{"compound": "InAsTe₃", "space_group": "P2₁/c", "method": "r²SCAN", "formation energy [eV/atom]": -0.14}
{"compound": "Sc₄O", "space_group": "Cmm2", "method": "r²SCAN", "formation energy [eV/atom]": -1.27}
{"compound": "InGa3N4", "space_group": "I-42m", "method": "HSE06", "formation energy [eV/atom]": -0.36}
{"compound": "CuVSbO6", "space_group": "Pc", "method": "r2SCAN+U", "formation energy [eV/atom]": -1.65}